Within DFT (r2SCAN), (Bi,Na)O_x-inserted amorphous SiO2/HfO2 (inserted cations: 50% Bi, 50% Na) (remark: a learned potential made the glass) is found to have a ΔVt of -1.27 V, an added stack thickness Δt of 2.36 Å and a formation energy per cation from the crystalline oxide of -0.872 eV.

(Ag,Ba)O_x-inserted amorphous SiO2/HfO2 (inserted cations: 75% Ag, 25% Ba) was studied in DFT (r2SCAN) (remark: a learned potential made the glass), where its ΔVt equals -1.07 V, its added stack thickness Δt equals 2.20 Å and its formation energy per cation from the crystalline oxide equals -0.459 eV.